Calculated properties

r2SCAN meta-GGA gives TaSb (Pnma) a formation energy of -0.1 eV/atom. r2SCAN meta-GGA gives indium metal (In) (Cmcm) (no spin) a formation energy of 0.0 eV/atom. r2SCAN+rVV10 predicts that AuCuGeSe3 (Cc) has a formation energy of -0.1 eV/atom. r2SCAN meta-GGA gives Sn5Ge4 (P-3) a formation energy of 0.1 eV/atom. r2SCAN meta-GGA predicts that CuIrTi6 (P-4m2) has a formation energy of -0.3 eV/atom. HSE06 hybrid DFT gives NbNi2O5 (P-1) a formation energy of -1.9 eV/atom. r2SCAN+rVV10 gives Rh3MnSb4 (P21/c) a formation energy of -0.4 eV/atom. r2SCAN+U predicts that Co2MnSiO6 (P-1) has a formation energy of -2.0 eV/atom. r2SCAN meta-GGA gives AlNbTi4 (Pmma) a formation energy of -0.2 eV/atom. r2SCAN meta-GGA predicts that GaMn4Sb (P-6m2) has a formation energy of -0.1 eV/atom. r2SCAN+rVV10 gives Sc3AsO6 (P-3m1) a formation energy of -3.0 eV/atom. r2SCAN+rVV10 predicts that Cd2AsSe4F (P21/m) has a formation energy of -0.7 eV/atom. DFT (PBEsol) predicts that SnPdCoSc (P4/nmm) has a formation energy of -0.7 eV/atom. r2SCAN+rVV10 predicts that WAlO5 (P-1) has a formation energy of -2.5 eV/atom. r2SCAN meta-GGA predicts that Al5Au3Mg (P4/nmm) has a formation energy of -0.5 eV/atom. r2SCAN meta-GGA predicts that VHfMg2N4 (I-4m2) has a formation energy of -1.3 eV/atom. r2SCAN meta-GGA predicts that MgPt3Al5 (Imm2) has a formation energy of -0.9 eV/atom. r2SCAN meta-GGA gives Cu3BaSbO5 (Immm) a formation energy of -1.2 eV/atom. r2SCAN meta-GGA gives Mo4YN5 (Pca21) a formation energy of -0.8 eV/atom. r2SCAN+rVV10 predicts that V2IrO7 (P21/c) has a formation energy of -2.0 eV/atom. r2SCAN meta-GGA predicts that MnRuCu3As (Pm) has a formation energy of -0.1 eV/atom. r2SCAN+rVV10 predicts that Ag4KCsTe2Se (C2/m) has a formation energy of -0.6 eV/atom. r2SCAN meta-GGA gives Co5Pd3 (P4/nmm) a formation energy of 0.0 eV/atom. r2SCAN+rVV10 gives CuGaGeP3 (P-1) a formation energy of -0.2 eV/atom. r2SCAN meta-GGA predicts that WTi3N6 (R-3m) has a formation energy of -1.0 eV/atom. r2SCAN meta-GGA predicts that RePbO3 (Imma) has a formation energy of -1.4 eV/atom. r2SCAN+rVV10 gives CoMn3Sb5 (C2221) a formation energy of -0.1 eV/atom. r2SCAN meta-GGA predicts that Na7Ni3Al10O24 (Amm2) has a formation energy of -2.5 eV/atom. r2SCAN+rVV10 predicts that magnesium carbodiimide (MgCN2) (Cmcm) has a formation energy of -0.7 eV/atom. Experiment gives MgCN2 (R-3m) a formation enthalpy of -60.3 kcal/mol, or -0.654 eV/atom (298 K). r2SCAN meta-GGA predicts that Al8Fe4Hf (I4/mmm) has a formation energy of -0.4 eV/atom. r2SCAN+rVV10 gives Mn2Ba3As2Te2 (R-3m) a formation energy of -1.4 eV/atom. r2SCAN+rVV10 gives VNb2Se9 (P-1) a formation energy of -0.7 eV/atom.